Simulation summary

Compound  Space group  Case  Theory  Result  measured
Al2SeS  Pmn21  (100) face, film thickness 3.7 Å  PBE  surface energy 0.43 J/m²  -
Na6B2Se5S  P1  -  r2SCAN  density 3.029 g/cm³; mean distance to the nearest neighbour 2.345 Å; lattice constant a 6.875 Å; lattice constant b 6.992 Å; lattice constant c 8.618 Å; mean distance from S to its nearest neighbour 1.806 Å  -
Mg2PbO4  Fd-3m  -  PBE  hole mass (harmonic mean over directions) 1.577 m_e; shear modulus (Hill average) 51.83 GPa; Young's modulus (Hill average) 136.7 GPa; elastic constant C11 159.8 GPa; elastic constant C12 108.2 GPa; elastic constant C44 82.46 GPa  -
Mg2TiGeO6  R3  substitutional Hf impurity at the Ti site, 1 out of 4  LDA  calculated widest gap near the Fermi level 3.363 eV; calculated gap between filled and empty levels 3.363 eV  -
C54-TiSi2  -  (001) face, film thickness 6.4 Å  PBEsol  work function 3.83 eV  TiSi2 (Fddd): work function = 3.95 eV
MgZn3O4  I-42m  neutral O vacancy defect, biaxially strained by +2.4% in the (001) plane, supercell of 32 atoms, pure-element chemical potentials  PBEsol  defect formation energy 4.32 eV  -
Cs2ZrPAs  Immm  (100) face, film thickness 10.4 Å  SevenNet-l3i5 (machine-learned potential)  surface energy 0.27 J/m²  -
HfSSe  C2/m  free-standing 2D crystal, 2 layers thick  HSE06@PBE  calculated band gap 1.46 eV  -